## gaseous ScCl3(C2H4)⁻, doublet, anion of: trichloro(ethylene)scandium
ωB97X-D3(BJ) results
smallest Cl-Sc-Cl angle: 108 degrees
largest Cl-Sc-Cl angle: 117 degrees